At the r²SCAN on HSE06 geometries level, Ti on Ga's site in zinc-blende GaAs (F-43m) (charge 0, spin 1/2, about D2d symmetry, nucleus: As with 3 Ga at 2.45 to 2.46 Å and 1 Ti at 2.51 Å, 2.51 Å from the atom with the most spin, mean of 4 alike) shows a ⁷⁵As NQCC of -93.2 MHz and a ∫(ρ↑ − ρ↓) dV over the atom's Voronoi cell of -0.010 electrons.